{"compound": "NbW2MoTe8", "space_group": "P3m1", "method": "r2SCAN+rVV10", "density of states within about 0.4 eV of the Fermi level [states/eV per atom]": 0.299}
{"compound": "Ta2VFe", "space_group": "P4/mmm", "system": "(110) surface, 6.5 Å film", "method": "PBEsol+DMFT", "largest lasting moment of a d shell in the paramagnet [μB]": 1.078, "largest instantaneous moment of a d shell [μB]": 2.148, "mass enhancement of the quasiparticles": 1.619}
{"compound": "hexagonal close-packed Sn(0001) surface", "system": "t_film = 16.0 Å", "method": "HSE06", "density of states within about 0.2 eV of the Fermi level [states/eV per atom]": 0.545}
{"compound": "Ba2Zn6In", "space_group": "P-3m1", "method": "LDA", "density of states within about 0.4 eV of the Fermi level [states/eV per atom]": 0.488}